PET-MAD-S 1.6 (machine-learned potential) gives InAuPdSn in P3m1, no. 156 a formation energy of -0.36 eV per atom.
RPBE gives B2 RhFe in Pm-3m a formation energy of -0.13 eV per atom.
DFT (PBE) gives Hf5TaC4 in P-3m1 (remark: doubtful: it includes the strain energy of another functional's geometry) a formation energy of -0.68 eV per atom.
PET-OMat-S (machine-learned potential) gives MnPt2Al in Fm-3m, no. 225 a formation energy of -0.70 eV per atom.
PET-OMat-S (machine-learned potential) predicts that MnFePdNi9 in Amm2, no. 38 has a formation energy of -0.06 eV per atom.
LAK predicts that Mg2Zn3S5 in R3m, no. 160 (remark: doubtful: it includes the strain energy of another functional's geometry) has a formation energy of -1.34 eV per atom.
optB88-vdW gives Ta5WC6 in C2/m a formation energy of -0.59 eV per atom.
rev-vdW-DF2 gives InAlPI in P4mm, no. 99 a formation energy of -0.13 eV per atom.